DFT results

monoclinic ordered ZnSnAs0.5P1.5 (space group C2, #5), conduction-band electrons by HSE06 + spin-orbit coupling -> maximum S²σ/τ at 300 K for abs(S) ≥ 100 μV/K 1.2 ×10¹⁰ W/(m K² s), maximum S²σ/τ at 600 K for abs(S) ≥ 100 μV/K 55 ×10¹⁰ W/(m K² s)